First-principles data

formula; case; theory; remark; binding energy of the Ir 4f7/2 photoemission line (zero at the Fermi level, calibrated using one measured line) [eV]; binding energy offset of the iridium 4f7/2 photoemission peak from the substrate's own peak [eV]
bare Ir(111); "surface Ir atom (bonded to 9 Ir, and to Ru of the adsorbate; 0.1 Å above the adsorbate-free surface's top heavy atom) beside the adsorbed product of the step RuO4 → RuO3* + O*, coverage 0.98 per nm²"; RPBE ΔSCF on r²SCAN+rVV10 geometries; "its lab check passed, but had no case like this; the product may have lower forms"; 60.55; -0.26